Computed values

α-cristobalite SiO2(101) with single silanols (one OH per surface Si) at 4.9 per nm², reaction O-H* + SiPh(OMe)3 → O-SiPh(OMe)2* + MeOH (first ligand exchange), 1.63 nm² cell; r²SCAN+rVV10; H-O distance at the transition state (a bond that the reaction forms, shorter of two): 1.22 Å; H-O distance at the transition state (a bond that the reaction forms, longer of two): 1.27 Å; Si-O distance at the transition state (a bond that the reaction forms): 1.70 Å; O-H distance at the transition state (a bond that the reaction breaks, shorter of two): 1.14 Å; O-H distance at the transition state (a bond that the reaction breaks, longer of two): 1.18 Å; Si-O distance at the transition state (a bond that the reaction breaks): 1.83 Å
amorphous HfO2 with 6.7 OH per nm², reaction OH* + AcOH → OAc* + H2O (AcOH = acetic acid), 1.19 nm² cell; r²SCAN+rVV10 (remark: one patch of a glass that a learned potential made); H-O distance at the transition state (a bond that the reaction forms): 1.23 Å; Hf-O distance at the transition state (a bond that the reaction forms): 2.49 Å; O-H distance at the transition state (a bond that the reaction breaks): 1.20 Å; Hf-O distance at the transition state (a bond that the reaction breaks): 2.18 Å; lower bound on the transition state's imaginary frequency: 246 cm-1
a-Al2O3 with a surface OH coverage of 7.2 per nm², reaction C3H9OSi* + H* → C3H10OSi at a full inhibitor layer of (diethylamino)trimethylsilane (bound by SiMe3(NEt2) + H* → SiC3H9* + C4H11N; 2.7 per nm²), 1.11 nm² cell; r²SCAN+rVV10 (remark: one patch of a glass that a learned potential made; the slab has a lower form); H-O distance at the transition state (a bond that the reaction forms): 1.15 Å; O-H distance at the transition state (a bond that the reaction breaks): 1.28 Å; O-Al distance at the transition state (a bond that the reaction breaks): 1.91 Å; lower bound on the transition state's imaginary frequency: 827 cm-1; zero-point correction to the activation barrier: -0.12 eV